DFT results

adsorbed Nb monomer at a type-B step (triangular microfacet) on Al(111)
functional: r²SCAN+rVV10
remark: the adatom is metastable, as it's lower once it enters or rearranges the surface; the adatom is partly embedded, or the surface buckles under it
dNN(Al) at the step foot: 2.59 Å
absolute Hirshfeld spin magnetic moment at the base of the step: 0.00 μB